When Mn3(AsO4)2 [P21/c] is calculated with r²SCAN+U, the bulk modulus is 76 GPa.
We ran r2SCAN meta-GGA on Cr11FeSi24 [C222] and found that its computed band gap is 0.21 eV.